Simulation summary

the Hf$_2$VRh (110) surface (P4/mmm) (9.1 Å slab) was studied in DFT (r2SCAN) (remark: doubtful: it includes the strain energy of another functional's geometry), where its γ$_{surf}$ equals 2.05 J/m^2. the PtCuGaAs (11-20) surface (P3m1) (5.7 Å slab) was studied in DFT (PBEsol), where its γ$_{surf}$ equals 1.09 J/m^2. The (110) surface of B2 NiAl (Pm-3m) (8.1 Å film) was studied in EAM (force field), where its γ$_{surf}$ equals 1.88 J/m^2. Within DFT (r2SCAN), the MgZnO$_2$ (11-20) surface (P3m1) (9.8 Å slab) is found to have a γ$_{surf}$ of 1.34 J/m^2. the InGaAlP$_3$ (11-20) surface (P3m1) (8.0 Å slab) was studied in PET-OMat-S (machine-learned potential), where its γ$_{surf}$ equals 0.67 J/m^2. Within DFT (PBE), the (110) surface of TaP (I41md) (5.9 Å film) is found to have a γ$_{surf}$ of 2.28 J/m^2. Within BLYP, the CoNiAl$_2$ (100) surface (Pmma) (6.1 Å slab) (remark: doubtful: it includes the strain energy of another functional's geometry) is found to have a γ$_{surf}$ of 1.21 J/m^2. Within DFT (PBE), the β-MnO$_2$ (100) surface (6.7 Å slab) (remark: not the ground state) is found to have a γ$_{surf}$ of 0.89 J/m^2.